Compound; Case; Functional; Remark; Energy of the transition state relative to the neutral site alone and H2O in the gas [eV]
near-interface Si-O bond (regular, non-defective) in the SiO2/Si0.5Ge0.5(001) stack, Si0.5Ge0.5 strained to Si; 0.8 Å into the amorphous SiO2 from interface 1, total charge 0, reaction: among the atoms of Si-O + H2O, a step that breaks O-H and forms Si-O, Si-O and O-H; HSE06; "one path at one site in one model; a more direct path may be much lower; not checked against measurements"; 2.12
V_O near the SiO2/Al0.25Ga0.75N interface on the polar faces of Al0.25Ga0.75N; 1.1 Å into the amorphous SiO2 from interface 2, the N face, (000-1), of Al0.25Ga0.75N against SiO2, total charge 0, reaction: Si-Si + H2O → Si-OH + H-Si; r2SCAN; "one path at one site in one model; the bonds that change differ from those named; an end point may not be fully relaxed; more than one step, with one saddle converged; not checked against measurements"; 1.32